Calculated properties

[r²SCAN + T-matrix and Boltzmann transport] diamond cubic Si (space group Fd-3m), Rh on Si's site, charge +1, no free-carrier scattering, 1e20 defects/cm³, 300 K, relaxation-time approximation (remark: this method missed its lab check on dopants that give free carriers): frequency below which phonons carry 50% of the heat = 1.6 THz, phonon mean free path at 50% cumulative thermal conductivity = 1000 nm
[r²SCAN ΔSCF on r²SCAN+rVV10 geometries] β-Si3N4(0001) with 6.0 NH2 and 6.0 NH per nm², surface N atom (bonded to 2 H and Si, and to Hf of the adsorbate; donating an H bond to N; 0.1 Å above the adsorbate-free surface's top heavy atom; one of 3 alike) beside the adsorbed product of the step N-HfCl3* + N2H4 → N-HfCl2(NHNH2)* + HCl (earlier: HfCl4 binds at N-H and loses Cl as HCl), coverage 0.67 per nm² (remark: its lab check passed, but had no case like this; the product may have lower forms): N 1s binding energy (referenced to the vacuum level of the adsorbate-free surface, calibrated to one measured line) = 402.41 eV, N 1s core-level shift with respect to the substrate line = 1.99 eV, ΔBE_initial(N 1s) vs. substrate peak = 1.32 eV, final-state relaxation term in BE(N 1s) − BE(substrate N 1s) = 0.67 eV
[r²SCAN+rVV10] fluorinated wz-ZnO(10-10) (11.9 F/nm²) with adsorbed W(CO)6, coverage 0.75 × 10¹⁴ cm⁻², molecular state (remark: the surface is metastable, as it has a lower form): net atoms-in-molecules (Bader) charge on the adsorbate = 0.01 e, vacuum level shift ΔE_vac due to adsorption = -0.33 eV
[r²SCAN] wz-GaN with a cation-site In concentration of 8.33%, (0001) film, equibiaxial strain +2%, one SQS realization, cell contents Ga44In4N48 (remark: not checked against measurements): cell parameter a = 3.279 Å, c lattice parameter = 5.175 Å
[r²SCAN] wurtzite GaN with Mg on 16.7% of the cation sites and Si on 16.7% of the cation sites, (0001) film at 0% biaxial strain, one quasi-random Ga32Mg8Si8N48 cell (remark: not checked against measurements): basal-plane static dielectric constant at fixed strain = 9.54, static dielectric tensor component ε33 at fixed strain = 10.56
[HSE06 (partly with r²SCAN force constants) + T-matrix and Boltzmann transport] cubic boron nitride (space group F-43m), Zr_B, defect charge +1, carrier-phonon scattering not included (remark: the same calculation in r2SCAN missed its lab check on dopants that give free carriers; the defect's scattering is probably a little low; from a small supercell, whose images affect the defect strongly): threshold defect concentration (10% decrease in lattice thermal conductivity κ_lat, 300 K) = 2.4e+18 cm^-3, threshold defect concentration (50% decrease in lattice thermal conductivity κ_lat, 300 K) = 3.9e+19 cm^-3
[r²SCAN+rVV10] bare TiN(100), bis(ethylcyclopentadienyl)ruthenium adsorbed on a full inhibitor layer of ethanol (bound by EtOH → C2H5O* + ½ H2; 6.7 per nm²), 1.78 nm² cell (remark: not checked against measurements): E_ads of the molecule (negative = bound) = -0.62 eV
[LAK on r²SCAN geometries] amorphous In-Ga-Zn oxide (In:Ga:Zn = 5:1:6), Zn atom (bonded to 4 O at 1.90 to 2.04 Å) (the lower in coupling of 2 such), defect-free, quenched sample 4 (remark: such values missed their lab check; a learned potential made the glass): nuclear quadrupole coupling constant C_Q of ⁶⁷Zn = -21.1 MHz
[r²SCAN] cubic gallium antimonide (space group F-43m), Ca_Ga at the (111) intrinsic stacking fault, in the q = -1 charge state (remark: not checked against measurements): dopant segregation energy at the site closest to the fault plane, taken from the side of the polar fault with the lower dopant energy, negative values meaning segregation is favored = -0.148 eV
[rev-vdW-DF2 on r²SCAN+rVV10 geometries] amorphous Al2SiO5, one He atom, at one cell's bottleneck, in a ring of 3 Al, 2 Si and 5 O atoms, centred 1.78 Å from the nearest atom of the undisturbed glass, closest contact He to O 2.06 Å (remark: not checked against measurements; a learned potential made the glass; counted from a lower form of the glass): Ea for diffusion (highest transition state on the easiest route through the glass vs. the most stable site) = 1.10 eV
[detailed balance with unit sticking on RPBE//rev-vdW-DF2] CH3C(CH2)NCCH2 adsorbed on the Si-terminated NiSi2(111) surface (remark: the same calculation in rev-vdW-DF2 missed its lab check on binding energies): log10(kd/s⁻¹) for desorption at 200 °C = 7.8, log10(kd/s⁻¹) for desorption at 300 °C = 9.9, log10(kd/s⁻¹) for desorption at 400 °C = 11.3
[rev-vdW-DF2] surface reaction CH3C(CH2)C(CH3)CHO(ads) + O(ads) → CH3C(CH)C(CH3)CHO(ads) + OH(ads) on Ru(10-15) (remark: this method missed its lab check): activation energy relative to the separately adsorbed reactants = 1.95 eV
[HSE06 ΔSCF on r²SCAN+rVV10 geometries] hydroxylated monoclinic ZrO2(-111), with 4.5 bridging OH per nm², Cl atom (bonded to Hf, and to Zr of the surface; one of 2 alike) of intact adsorbed HfCl4, coverage 0.75 per nm² (remark: not checked against measurements; a bond of the surface opens): ΔBE(Cl 2p3/2) vs. Cl bonded to Hf in HfCl4(g) = -2.59 eV
[optB88-vdW//rev-vdW-DF2] N,N'-dimethylacetamidinate (Me-amd) dissociation Al(Me-amd)(CH3)2* → Al(CH3)2* + Me-amd* on Al/Ni-terminated NiAl(110), Me-amd: N,N'-dimethylacetamidinate (remark: the same calculation in rev-vdW-DF2 missed its lab check): transition-state energy relative to the adsorbed reactant = 0.37 eV, transition-state energy referenced to the vapor-phase reactant = -1.11 eV
[r²SCAN-D4//ωB97X-D3(BJ)] gas-phase ligand exchange BCl3 + Al(N(CH3)2)3 → BCl2N(CH3)2 + Al(N(CH3)2)2Cl (remark: not checked against measurements): enthalpy of the singlet transition state for step 2 of 2 relative to the separated reactants at 298 K = -167.7 kJ mol⁻¹
[r²SCAN] H_i defect in amorphous In-Zn oxide, cation ratio In:Zn = 2:1, EF at CBM, ½H2 as reference state, 168-atom structure no. 8 (remark: a learned potential made the glass; not checked against measurements; the trap may ionise in a larger cell): minimum formation energy across sites in the -1 charge state (O–H configuration with two electrons trapped nearby) = 0.54 eV